We ran DFT-PBEsol on indium orthophosphate [I41/amd] and found that its static k value is 9.7.

When NaLa2TaO6 [P21/c] (+1% uniaxial strain along [100]) is calculated with DFT-PBEsol, the static k value is 28.9.

When scheelite-type lutetium vanadate [I41/a] (biaxially strained by -1% in the (110) plane) is calculated with DFT-r2SCAN, the static k value is 15.8.

We ran DFT-PBEsol on the barium calcium telluride Ba2CaTe3 [P-3m1] and found that its static k value is 12.9.